First-principles data

According to PBEsol, the neutral Va(Tl) defect (7-fold site) in Tl3Cl2I (No. 187) (24-atom supercell, elemental reference states) has a formation energy of 1.8 eV.